First-principles data

Cu$_2$ZnCl$_4$ (copper zinc chloride) (P-42m), at the lattice parameters of Cu$_2$ZnBr$_4$ / GFN1-xTB (tight binding) (remark: without LO-TO splitting) / maximum zone-center phonon frequency (no LO-TO splitting) 224 cm^-1
ordered K$_{0.5}$Na$_{0.5}$TlO (Cm) / GGA-PBEsol / low-frequency dielectric constant 11
Ti$_6$PdCd intermetallic (Pm-3) / HSE / theoretical bandgap energy 0.0 eV
Hf$_2$TaAlC$_4$ (hafnium tantalum aluminum carbide) (Pmmm) / GGA-PBEsol / ΔE$_f$ -0.5 eV per atom
BaRu$_2$SiP (I4mm) / HISS+SOC / mean density of states in a window of roughly ±0.2 eV centred on E$_F$ 0.320 states/eV per atom
Ag$_2$Te$_2$Se (C2/m) / GGA-PBEsol / K$_0$ 62 GPa
PtCu2 (Fm-3m) / DFT-LDA (remark: without LO-TO splitting) / maximum zone-center phonon frequency (no LO-TO splitting) 209 cm^-1
Ga2NP (R3m), +3% biaxial strain in the (0001) plane / BEEF-vdW / theoretical bandgap energy 0.0 eV
Ti$_2$C (titanium carbide) (P-3m1) / HSE / mean atomic volume 13 Å^3/atom
ZnIn$_2$TiO$_6$ (zinc indium titanium oxide) (R3) / LDA+U / mean atomic volume 11 Å^3/atom
RbFeF6 (R-3m), on the lattice of RbRuF6 / r²SCAN / maximum local spin moment 2.413 μ_B
ordered MoSi$_{0.5}$Ge$_{0.5}$ (Amm2) / r²SCAN / mean atomic volume 15 Å^3/atom
Zr$_5$Al intermetallic (Cmmm) / HSE / K$_0$ 99 GPa
CoAu$_2$CuSn$_2$ intermetallic (Immm), uniaxially strained by +1.5% along [100] / r²SCAN (remark: not the ground state) / total magnetic moment per atom 0.3 Bohr magnetons per atom
ordered Sr$_2$Cd$_{0.5}$Hg$_{0.5}$As$_2$ (Cm), (001) biaxial strain, ε = +0.5% / HSE / lowest zone-centre optic mode frequency (negative when imaginary) 47.45 cm^-1
cubic ZnO$_2$, (001) biaxial strain, ε = -1.5% / r²SCAN / energy difference ΔE with respect to the unstrained lattice 3.836 meV per atom / average in-plane normal stress (+ tensile, − compressive) -4.380 GPa
Sn3SiO8 (Cmmm) / GGA-PBEsol (remark: doubtful: two programs disagree under PBEsol) / theoretical smallest direct gap 1.215 eV
FrRuCl$_2$F$_4$ (P-1) / GGA-PBEsol (remark: not the ground state; doubtful) / electron effective mass 1.84 m_e
1T-VSe$_2$, (0001) biaxial strain, ε = +0.8% / rVV10 / mean atomic volume 21 Å^3/atom
Ga$_3$Al$_3$P$_2$Sb$_4$ (P3m1) / DFT-LDA / mean atomic volume 25 Å^3/atom
YSeF (P6$_3$mc) / SCAN / orientationally averaged effective hole mass (harmonic average) 1.637 m_e
Hf$_2$ZrSe$_2$Te$_4$ (P3m1), uniaxially strained by +0.8% along [11-20] / HSE06+D3(BJ) / mean atomic volume 27 Å^3/atom
Ti$_4$NbC$_4$ (titanium niobium carbide) (I4/m) / r²SCAN / theoretical bandgap energy 0.0 eV
FeOsC8O8 (C2/m) / rVV10 (remark: doubtful) / electron effective mass 2.07 m_e
CrPtS$_2$ (chromium platinum sulfide) (R-3m) / MVS / total magnetic moment per atom 0.5 Bohr magnetons per atom
CuHg$_2$AlS$_4$ (copper mercury aluminum sulfide) (I-42m) / MACE-MPA-0 (machine-learned potential) (remark: without LO-TO splitting) / maximum zone-center phonon frequency (no LO-TO splitting) 376 cm^-1
Cs$_3$VO$_4$ (cesium vanadium oxide) (Imm2) / HSE (remark: without LO-TO splitting) / maximum zone-center phonon frequency (no LO-TO splitting) 863 cm^-1
Cu8Ga (I4/mmm) / GFN1-xTB (tight binding) / mean atomic volume 15 Å^3/atom
Sr$_4$ZnIn intermetallic (P4/mmm) / HSE / theoretical bandgap energy 0.0 eV
Cs$_2$SnCl$_3$Br (I4mm) / DFT-LDA / electron effective mass 0.19 m_e
Ba$_2$Au$_2$In intermetallic (Immm) / HSE / theoretical bandgap energy 0.0 eV
CsCl-type KH (Pm-3m), (001) biaxial strain, ε = +1.2% / r²SCAN / low-frequency dielectric constant 11